Computed values

Task: estimate the RPBE result for an ordered substitutional alloy with Al occupying 1/16 of the Ru sites in ruthenium metal (Ru) (space group P63/mmc) (cell formula Ru15Al, SG P-6m2, charge 0, tensile axis [0001], other σ_ij = 0) (remark: not checked against measurements; earlier instabilities weren't tested; the pure host has one before its peak).
Answer: ideal tensile strength (first peak of the true stress) 30.1 GPa, engineering tensile strain at the peak stress 12.5 % and change in the ideal tensile strength from the pure host's -24.4 %